Simulation summary

| Formula | Symmetry | Case | Functional | Remark | Work function φ [eV] |
|---|---|---|---|---|---|
| Ru3Sc3BP2(10-10) slab | P-62m, hexagonal | 11.3 Å thick layer | GGA-PBEsol | - | 3.7 |
| Y2GeCl2 | - | sulfur-on-chlorine substitution (S_Cl) in a sheet, 1 out of 14 | GGA-PBEsol | doubtful | 4.3 |
| SrLa2 | - | (110) film, about 8 Å thick | WC | - | 1.7 |
| PdLa3(110) slab | Cmcm, orthorhombic | 11.0 Å thick layer | optB86b-vdW | - | 2.9 |
| Pt2MnZr | - | film, in (100) orientation,, ≈8-Å-thick layer | r²SCAN | - | 4.4 |
| PdSn | P63/mmc | (10-10) surface, 10.6 Å film | optB88-vdW | - | 4.5 |
| BiO2 (bismuth tetroxide) | C2/c, monoclinic | (110) slab, 10.7 Å thick layer | r²SCAN | - | 5.4 |
| ZrFe6Ge4(0001) slab | R-3m, rhombohedral | 13.1 Å thick layer | r2SCAN+rVV10 | not the ground state | 5.2 |